Computed values

| Crystal | Space group | Functional | Result |
|---|---|---|---|
| monoclinic CuCdAlTe3 | Cm | r2SCAN | high-frequency dielectric constant ε∞ (r2SCAN) 8.44 |
| Fm-3m Xe(111) on P63/mmc BaAgP(11-20), fit 3 | - | r²SCAN+rVV10 with HSE06 band edges | valence band lineup (Xe measured from BaAgP) -4.89 eV; conduction band lineup (Xe measured from BaAgP) 1.35 eV |
| BaHCl (001) (P4/nmm)/Ca3PN (100) (Pm-3m) stack | - | r²SCAN+rVV10 with HSE06 band edges | valence band lineup (BaHCl measured from Ca3PN) -2.97 eV; conduction band lineup (BaHCl measured from Ca3PN) -0.158 eV |
| ZnS (110) (F-43m)/CeO2 (110) (Fm-3m) stack | - | r²SCAN+rVV10 with HSE06 band edges | valence band lineup (ZnS measured from CeO2) 1.76 eV; conduction band lineup (ZnS measured from CeO2) 1.69 eV |